Simulation summary

[PBEsol] Ta6C5 (C2/m): D(E) averaged from about 0.4 eV below to about 0.4 eV above E_F = 0.316 states/eV per atom
[PBE+D3(BJ)] AlB5P6 (Amm2, #38): D(E) averaged from about 0.4 eV below to about 0.4 eV above E_F = 0.064 states/eV per atom
[SCAN] PbGeCSi (P3m1), at 3 GPa: D(E) averaged from about 0.4 eV below to about 0.4 eV above E_F = 0.191 states/eV per atom
[r2SCAN] HfTi3Si4 (P2_1/m, #11), -0.75% uniaxial strain along [100]: D(E) averaged from about 0.4 eV below to about 0.4 eV above E_F = 0.351 states/eV per atom, E(ε) − E(0) = 0.798 meV atom⁻¹, uniaxial normal stress (compression negative) = -2.168 GPa